Relaxed structures from a DFT study of the etch step (*Ge)2GeCl2 + Br(g) → (*Ge)GeBrCl2 + *Ge• (Br• breaking the Ge-Ge back bond; once the site has reacted with 1 Cl2) on Ge(100)-(2×1), with one Cl on each dimer atom

They can include metastable forms and reference structures, such as a clean host or a free molecule. Learned potentials proposed many of the starting structures, and made any amorphous part.

A slab (BrCl10Ge56H16, net moment 1 μB), relaxed in r2SCAN+rVV10 with the first 32 atoms held:
83
Lattice="11.3135 0 0 0 11.3135 0 0 0 27.5" pbc="T T F"
H 3.676 0.848 6.005
H 9.331 0.846 6
H 4.809 1.98 6.005
H 10.467 1.982 6
H 0.846 3.674 6
H 6.505 3.676 6.005
H 1.982 4.811 6
H 7.637 4.809 6.005
H 3.674 6.503 6
H 9.333 6.505 6.005
H 4.811 7.639 6
H 10.465 7.637 6.005
H 0.848 9.333 6.005
H 6.503 9.331 6
H 1.98 10.465 6.005
H 7.639 10.467 6
Ge 2.828 0 6.937
Ge 8.485 0 6.937
Ge 0 2.828 6.937
Ge 5.657 2.828 6.937
Ge 2.828 5.657 6.937
Ge 8.485 5.657 6.937
Ge 0 8.485 6.937
Ge 5.657 8.485 6.937
Ge 1.414 1.414 8.351
Ge 7.071 1.414 8.351
Ge 4.243 4.243 8.351
Ge 9.899 4.243 8.351
Ge 1.414 7.071 8.351
Ge 7.071 7.071 8.351
Ge 4.243 9.899 8.351
Ge 9.899 9.899 8.351
Ge 5.659 0.011 9.741
Ge 8.483 8.477 9.742
Ge 11.295 0.02 9.755
Ge 2.804 2.85 9.777
Ge 8.51 2.814 9.756
Ge 0.027 5.634 9.777
Ge 5.632 5.67 9.756
Ge 2.846 8.464 9.755
Ge 4.236 1.422 11.129
Ge 7.07 4.24 11.093
Ge 9.905 7.062 11.127
Ge 1.413 9.898 11.086
Ge 7.071 9.904 11.141
Ge 9.917 1.435 11.238
Ge 4.225 7.049 11.238
Ge 1.419 4.243 11.292
Ge 2.778 0.021 12.482
Ge 5.718 2.801 12.5
Ge 8.42 5.685 12.494
Ge 0.047 8.461 12.482
Ge 5.614 8.566 12.579
Ge 8.531 11.235 12.589
Ge 11.264 2.867 12.762
Ge 2.887 5.615 12.77
Ge 6.995 1.255 13.915
Ge 7.136 7.23 13.902
Ge 4.107 9.912 13.966
Ge 10.03 9.877 13.974
Ge 1.483 1.407 14.061
Ge 4.446 4.14 14.097
Ge 9.708 4.347 14.079
Ge 1.345 7.073 14.059
Ge 5.11 0.385 15.245
Ge 9.017 8.085 15.243
Ge 3.421 2.266 15.318
Ge 8.243 2.761 15.343
Ge 10.718 6.217 15.314
Ge 2.262 8.982 15.28
Ge 0.567 10.807 15.281
Ge 5.924 5.733 15.351
Cl 9.737 1.897 16.595
Cl 4.433 6.59 16.612
Cl 6.529 2.786 16.811
Cl 7.623 5.603 16.777
Cl 8.541 8.856 17.189
Cl 5.564 10.905 17.188
Cl 2.9 2.747 17.342
Cl 11.246 5.723 17.335
Cl 2.529 8.743 17.403
Cl 0.286 11.032 17.404
Br 6.209 3.472 19.567

A slab (BrCl10Ge56H16, net moment 1 μB), relaxed in r2SCAN+rVV10 with the first 32 atoms held:
83
Lattice="11.3135 0 0 0 11.3135 0 0 0 27.5" pbc="T T F"
H 3.676 0.848 6.005
H 9.331 0.846 6
H 4.809 1.98 6.005
H 10.467 1.982 6
H 0.846 3.674 6
H 6.505 3.676 6.005
H 1.982 4.811 6
H 7.637 4.809 6.005
H 3.674 6.503 6
H 9.333 6.505 6.005
H 4.811 7.639 6
H 10.465 7.637 6.005
H 0.848 9.333 6.005
H 6.503 9.331 6
H 1.98 10.465 6.005
H 7.639 10.467 6
Ge 2.828 0 6.937
Ge 8.485 0 6.937
Ge 0 2.828 6.937
Ge 5.657 2.828 6.937
Ge 2.828 5.657 6.937
Ge 8.485 5.657 6.937
Ge 0 8.485 6.937
Ge 5.657 8.485 6.937
Ge 1.414 1.414 8.351
Ge 7.071 1.414 8.351
Ge 4.243 4.243 8.351
Ge 9.899 4.243 8.351
Ge 1.414 7.071 8.351
Ge 7.071 7.071 8.351
Ge 4.243 9.899 8.351
Ge 9.899 9.899 8.351
Ge 2.837 2.828 9.742
Ge 5.669 0.003 9.784
Ge 11.299 0.011 9.754
Ge 8.502 2.799 9.762
Ge 0.006 5.645 9.751
Ge 5.633 5.684 9.752
Ge 2.85 8.464 9.762
Ge 8.457 8.507 9.751
Ge 7.053 4.239 11.083
Ge 9.876 7.077 11.096
Ge 1.42 9.9 11.098
Ge 4.25 1.447 11.166
Ge 9.895 1.39 11.239
Ge 1.433 4.225 11.165
Ge 7.066 9.89 11.243
Ge 4.263 7.083 11.25
Ge 8.479 5.612 12.457
Ge 11.272 8.514 12.458
Ge 2.852 11.279 12.498
Ge 0.082 2.783 12.61
Ge 5.629 2.948 12.562
Ge 2.795 5.652 12.625
Ge 5.699 8.465 12.738
Ge 8.467 11.302 12.71
Ge 9.985 4.311 13.855
Ge 1.347 7.135 13.913
Ge 1.488 1.323 14.009
Ge 6.957 1.484 13.995
Ge 4.206 4.3 14.116
Ge 7.212 6.959 14.051
Ge 9.957 9.845 14.064
Ge 4.205 9.933 14.071
Ge 8.533 2.919 15.178
Ge 10.868 6.133 15.224
Ge 2.27 8.95 15.227
Ge 5.109 0.553 15.31
Ge 3.297 2.322 15.309
Ge 9.09 7.912 15.304
Ge 0.565 10.752 15.291
Ge 5.561 5.872 15.57
Cl 5.287 7.951 16.308
Cl 9.657 1.615 16.453
Cl 7.772 4.346 16.657
Cl 0.083 5.391 17.164
Cl 5.694 0.105 17.329
Cl 2.574 2.565 17.313
Cl 2.287 8.222 17.252
Cl 8.672 8.358 17.361
Cl 0.386 10.946 17.431
Cl 4.877 5.008 17.497
Br 3.273 5.822 19.719

A slab (BrCl10Ge56H16), relaxed in r2SCAN+rVV10 with the first 32 atoms held:
83
Lattice="11.3135 0 0 0 11.3135 0 0 0 27.5" pbc="T T F"
H 3.676 0.848 6.005
H 9.331 0.846 6
H 4.809 1.98 6.005
H 10.467 1.982 6
H 0.846 3.674 6
H 6.505 3.676 6.005
H 1.982 4.811 6
H 7.637 4.809 6.005
H 3.674 6.503 6
H 9.333 6.505 6.005
H 4.811 7.639 6
H 10.465 7.637 6.005
H 0.848 9.333 6.005
H 6.503 9.331 6
H 1.98 10.465 6.005
H 7.639 10.467 6
Ge 2.828 0 6.937
Ge 8.485 0 6.937
Ge 0 2.828 6.937
Ge 5.657 2.828 6.937
Ge 2.828 5.657 6.937
Ge 8.485 5.657 6.937
Ge 0 8.485 6.937
Ge 5.657 8.485 6.937
Ge 1.414 1.414 8.351
Ge 7.071 1.414 8.351
Ge 4.243 4.243 8.351
Ge 9.899 4.243 8.351
Ge 1.414 7.071 8.351
Ge 7.071 7.071 8.351
Ge 4.243 9.899 8.351
Ge 9.899 9.899 8.351
Ge 11.306 0.018 9.756
Ge 2.814 2.843 9.757
Ge 8.505 2.822 9.753
Ge 5.632 5.694 9.766
Ge 11.298 5.655 9.776
Ge 2.867 8.463 9.75
Ge 8.471 8.474 9.754
Ge 5.679 11.29 9.762
Ge 4.247 1.415 11.104
Ge 7.058 4.247 11.094
Ge 1.445 9.899 11.076
Ge 9.899 1.42 11.216
Ge 1.413 4.251 11.208
Ge 9.852 7.064 11.177
Ge 7.061 9.841 11.211
Ge 4.245 7.088 11.268
Ge 5.649 2.87 12.479
Ge 0.039 8.496 12.458
Ge 2.854 11.297 12.481
Ge 8.407 5.619 12.59
Ge 8.499 11.246 12.597
Ge 0.009 2.841 12.659
Ge 2.842 5.637 12.68
Ge 5.655 8.507 12.77
Ge 6.983 1.355 13.851
Ge 1.504 1.393 13.953
Ge 4.409 4.322 14.037
Ge 9.885 4.316 14.023
Ge 1.39 7.125 13.987
Ge 10.042 9.91 13.959
Ge 4.194 9.989 14.107
Ge 7.135 7.07 14.176
Ge 3.36 2.421 15.173
Ge 8.359 2.808 15.178
Ge 5.11 0.64 15.27
Ge 10.844 6.195 15.278
Ge 9.167 8.072 15.267
Ge 2.273 9.016 15.266
Ge 0.593 10.853 15.265
Cl 6.722 3.732 16.285
Ge 6.121 6.709 16.428
Cl 9.431 1.733 16.679
Cl 5.767 8.82 16.752
Br 4.086 5.726 16.917
Cl 2.658 2.732 17.19
Cl 0.039 5.612 17.284
Cl 9.165 8.916 17.25
Cl 5.65 0.54 17.354
Cl 2.447 8.603 17.366
Cl 0.48 11.24 17.378
Cl 7.41 6.243 18.081

A slab (BrCl10Ge56H16, net moment 1 μB), relaxed in r2SCAN+rVV10 with the first 32 atoms held:
83
Lattice="11.3135 0 0 0 11.3135 0 0 0 27.5" pbc="T T F"
H 3.676 0.848 6.005
H 9.331 0.846 6
H 4.809 1.98 6.005
H 10.467 1.982 6
H 0.846 3.674 6
H 6.505 3.676 6.005
H 1.982 4.81 6
H 7.637 4.809 6.005
H 3.674 6.503 6
H 9.333 6.505 6.005
H 4.81 7.639 6
H 10.465 7.637 6.005
H 0.848 9.333 6.005
H 6.503 9.331 6
H 1.98 10.465 6.005
H 7.639 10.467 6
Ge 2.828 0 6.937
Ge 8.485 0 6.937
Ge 0 2.828 6.937
Ge 5.657 2.828 6.937
Ge 2.828 5.657 6.937
Ge 8.485 5.657 6.937
Ge 0 8.485 6.937
Ge 5.657 8.485 6.937
Ge 1.414 1.414 8.351
Ge 7.071 1.414 8.351
Ge 4.243 4.243 8.351
Ge 9.899 4.243 8.351
Ge 1.414 7.071 8.351
Ge 7.071 7.071 8.351
Ge 4.243 9.899 8.351
Ge 9.899 9.899 8.351
Ge 11.305 0.016 9.754
Ge 2.813 2.844 9.755
Ge 8.505 2.821 9.753
Ge 5.634 5.693 9.763
Ge 11.296 5.655 9.773
Ge 2.868 8.462 9.751
Ge 8.471 8.475 9.754
Ge 5.675 11.292 9.759
Ge 4.245 1.414 11.105
Ge 7.065 4.254 11.092
Ge 1.443 9.896 11.076
Ge 9.897 1.415 11.216
Ge 1.406 4.252 11.205
Ge 9.854 7.065 11.176
Ge 7.058 9.843 11.209
Ge 4.255 7.091 11.267
Ge 5.668 2.857 12.466
Ge 0.04 8.493 12.46
Ge 2.851 11.294 12.48
Ge 8.406 5.627 12.591
Ge 8.499 11.24 12.596
Ge 0.005 2.838 12.654
Ge 2.827 5.652 12.66
Ge 5.658 8.511 12.773
Ge 6.994 1.35 13.858
Ge 1.494 1.386 13.952
Ge 4.353 4.272 13.985
Ge 9.884 4.315 14.016
Ge 1.392 7.133 13.994
Ge 10.041 9.903 13.962
Ge 4.19 9.989 14.109
Ge 7.158 7.096 14.178
Ge 3.341 2.395 15.174
Ge 8.353 2.823 15.184
Ge 5.113 0.64 15.264
Ge 10.848 6.189 15.27
Ge 9.175 8.066 15.268
Ge 2.267 9.026 15.276
Ge 0.578 10.858 15.26
Cl 6.672 3.781 16.206
Ge 6.094 6.736 16.401
Br 4.003 5.775 16.718
Cl 9.379 1.811 16.755
Cl 5.752 8.844 16.753
Cl 2.676 2.734 17.196
Cl 5.659 0.566 17.348
Cl 0.035 5.609 17.28
Cl 9.151 8.858 17.271
Cl 2.432 8.638 17.383
Cl 0.433 11.258 17.367
Cl 7.259 6.228 18.129
